Relaxed structures from a DFT study of the reaction Si2Cl6* → 2 SiCl3* on Si-terminated tetragonal MoSi2(112) precovered with 3.2 PF3 per nm²

They can include metastable forms and reference structures, such as a clean host or a free molecule. Learned potentials proposed many of the starting structures, and made any amorphous part.

A slab (F12Mo24P4Si60), relaxed in rev-vdW-DF2 with the first 48 atoms held:
100
Lattice="12.8556 0 0 -3.222 9.6417 0 0 0 27.5" pbc="T T F"
Si 3.178 3.18 6
Si 9.606 3.18 6
Si -0.039 6.394 6
Si 6.389 6.394 6
Si 3.172 9.608 6
Si 9.6 9.608 6
Si 5.609 2.397 6.673
Si 12.036 2.397 6.673
Si 2.392 5.611 6.673
Si 8.82 5.611 6.673
Si -0.825 8.825 6.673
Si 5.603 8.825 6.673
Mo 1.581 1.583 7.321
Mo 8.009 1.583 7.321
Mo 4.793 4.797 7.321
Mo 11.22 4.797 7.321
Mo 1.576 8.011 7.321
Mo 8.004 8.011 7.321
Si 3.982 0.769 7.968
Si 10.41 0.769 7.968
Si 0.765 3.983 7.968
Si 7.193 3.983 7.968
Si 3.977 7.197 7.968
Si 10.404 7.197 7.968
Si 3.196 3.199 8.641
Si 9.624 3.199 8.641
Si -0.02 6.413 8.641
Si 6.407 6.413 8.641
Si 3.191 9.627 8.641
Si 9.619 9.627 8.641
Mo 5.597 2.385 9.289
Mo 12.024 2.385 9.289
Mo 2.38 5.599 9.289
Mo 8.808 5.599 9.289
Mo -0.836 8.813 9.289
Mo 5.591 8.813 9.289
Si 1.57 1.571 9.937
Si 7.997 1.571 9.937
Si 4.781 4.785 9.937
Si 11.209 4.785 9.937
Si 1.564 7.999 9.937
Si 7.992 7.999 9.937
Si 4 0.787 10.609
Si 10.428 0.787 10.609
Si 0.784 4.001 10.609
Si 7.212 4.001 10.609
Si 3.995 7.215 10.609
Si 10.423 7.215 10.609
Mo 3.194 3.189 11.284
Mo 9.607 3.198 11.262
Mo -0.04 6.405 11.306
Mo 6.413 6.402 11.278
Mo 3.179 9.611 11.276
Mo 9.621 9.604 11.296
Si 12.032 2.408 11.826
Si 2.384 5.607 11.824
Si 5.603 8.832 11.818
Si 5.607 2.392 11.852
Si 8.821 5.598 11.938
Si -0.854 8.836 11.854
Si 1.64 7.995 12.642
Si 1.612 1.573 12.688
Si 8.022 1.565 12.718
Si 4.815 4.789 12.67
Si 11.198 4.775 12.738
Si 8.021 7.987 12.702
Mo 4.048 0.819 13.174
Mo 10.441 0.801 13.156
Mo 0.804 3.994 13.166
Mo 7.201 3.998 13.153
Mo 4.01 7.216 13.154
Mo -2.398 7.255 13.3
Si 3.179 3.104 13.892
Si 9.656 3.135 13.859
Si 0.013 6.264 13.898
Si 6.401 6.357 13.877
Si 3.228 9.549 13.88
Si 9.582 9.577 13.87
Si -0.578 2.252 14.342
Si 5.828 2.303 14.342
Si 2.695 5.418 14.307
Si -0.313 8.602 14.262
Si 5.814 8.728 14.305
Si 8.857 5.352 14.53
P 10.244 7.005 15.711
F -1.627 8.127 16.457
P -0.426 1.771 16.623
F 10.875 5.85 16.622
F 9.01 7.484 16.603
P 5.226 8.948 16.63
P 2.638 5.253 16.651
F 8.53 0.801 17.108
F 1.006 1.446 17.172
F 11.603 0.621 17.307
F 4.047 5.522 17.298
F 3.827 8.564 17.251
F 1.794 6.34 17.407
F 2.224 3.978 17.479
F -0.799 2.957 17.588
F 6.163 8.276 17.698
